Computed values

r2SCAN gives Rb2BiCl4 [I4/mcm] a density of 3.59 g/cm³, an energy above competing phases of 69 meV/atom, a cohesive energy of 3.00 eV/atom and a states at Fermi level of 0.05 per eV per atom.